Calculations on ordered Mg1.75Cd0.75Zn0.5As2 (Pmm2, No. 25) with G0W0@r²SCAN (with r²SCAN's spin-orbit coupling added) yield a theoretical Eg^dir (G0W0+SOC) of 1.22 eV and a lowest direct bandgap relative to the fundamental bandgap (one-shot GW with spin-orbit interaction) of 0.00 eV.

Calculations on S4Sc2Sn (Pnma, No. 62) with G0W0@r²SCAN (with r²SCAN's spin-orbit coupling added) yield a theoretical Eg^dir (G0W0+SOC) of 2.27 eV and a lowest direct bandgap relative to the fundamental bandgap (one-shot GW with spin-orbit interaction) of 0.32 eV.

Calculations on InLiNa4O4 (Pmmn, No. 59) with G0W0@r²SCAN (with r²SCAN's spin-orbit coupling added) yield a theoretical Eg^dir (G0W0+SOC) of 4.34 eV and a lowest direct bandgap relative to the fundamental bandgap (one-shot GW with spin-orbit interaction) of 0.00 eV.

With G0W0@r²SCAN (with r²SCAN's spin-orbit coupling added), we obtain for BeNaSb (P63/mmc, No. 194) a theoretical Eg^dir (G0W0+SOC) of 2.39 eV and a lowest direct bandgap relative to the fundamental bandgap (one-shot GW with spin-orbit interaction) of 0.75 eV.

Calculations on HfMgSc2Te6 (P-31c, No. 163) with G0W0@r²SCAN (with r²SCAN's spin-orbit coupling added) yield a theoretical Eg^dir (G0W0+SOC) of 1.56 eV and a lowest direct bandgap relative to the fundamental bandgap (one-shot GW with spin-orbit interaction) of 0.66 eV.

With G0W0@r²SCAN (with r²SCAN's spin-orbit coupling added), we obtain for BePdI4 (Ibam) a theoretical Eg^dir (G0W0+SOC) of 2.92 eV and a lowest direct bandgap relative to the fundamental bandgap (one-shot GW with spin-orbit interaction) of 0.19 eV.

Calculations on orthorhombic O3SnSr (Pnma, No. 62) with G0W0@r²SCAN (with r²SCAN's spin-orbit coupling added) yield a theoretical Eg^dir (G0W0+SOC) of 4.15 eV and a lowest direct bandgap relative to the fundamental bandgap (one-shot GW with spin-orbit interaction) of 0.06 eV.

Calculations on Hf2Se6Th (P-31m, No. 162) with G0W0@r²SCAN (with r²SCAN's spin-orbit coupling added) yield a theoretical Eg^dir (G0W0+SOC) of 2.54 eV and a lowest direct bandgap relative to the fundamental bandgap (one-shot GW with spin-orbit interaction) of 0.54 eV.

With G0W0@r²SCAN (with r²SCAN's spin-orbit coupling added), we obtain for MoO3 (P-62m) a theoretical Eg^dir (G0W0+SOC) of 3.87 eV and a lowest direct bandgap relative to the fundamental bandgap (one-shot GW with spin-orbit interaction) of 0.44 eV.

Calculations on CsRb2SSe3V (Pnma, No. 62) with G0W0@r²SCAN (with r²SCAN's spin-orbit coupling added) yield a theoretical Eg^dir (G0W0+SOC) of 2.94 eV and a lowest direct bandgap relative to the fundamental bandgap (one-shot GW with spin-orbit interaction) of 0.00 eV.

Calculations on AuLaO (P4/nmm, No. 129) with G0W0@r²SCAN (with r²SCAN's spin-orbit coupling added) yield a theoretical Eg^dir (G0W0+SOC) of 1.18 eV and a lowest direct bandgap relative to the fundamental bandgap (one-shot GW with spin-orbit interaction) of 0.54 eV.

Calculations on HfNa2Te3 (C2/m, No. 12) with G0W0@r²SCAN (with r²SCAN's spin-orbit coupling added) yield a theoretical Eg^dir (G0W0+SOC) of 2.04 eV and a lowest direct bandgap relative to the fundamental bandgap (one-shot GW with spin-orbit interaction) of 0.37 eV.

Calculations on LuO4Y (Cm, No. 8) with G0W0@r²SCAN (with r²SCAN's spin-orbit coupling added) yield a theoretical Eg^dir (G0W0+SOC) of 6.52 eV and a lowest direct bandgap relative to the fundamental bandgap (one-shot GW with spin-orbit interaction) of 0.16 eV.

With G0W0@r²SCAN (with r²SCAN's spin-orbit coupling added), we obtain for Li3MgTaO5 (P-1) a theoretical Eg^dir (G0W0+SOC) of 6.96 eV and a lowest direct bandgap relative to the fundamental bandgap (one-shot GW with spin-orbit interaction) of 0.10 eV.

With G0W0@r²SCAN (with r²SCAN's spin-orbit coupling added), we obtain for Li2MgSbSe4Tl (P63mc, No. 186) a theoretical Eg^dir (G0W0+SOC) of 1.18 eV and a lowest direct bandgap relative to the fundamental bandgap (one-shot GW with spin-orbit interaction) of 0.02 eV.

With G0W0@r²SCAN (with r²SCAN's spin-orbit coupling added), we obtain for SrBiO2Cl (Cmcm) a theoretical Eg^dir (G0W0+SOC) of 5.02 eV and a lowest direct bandgap relative to the fundamental bandgap (one-shot GW with spin-orbit interaction) of 0.06 eV.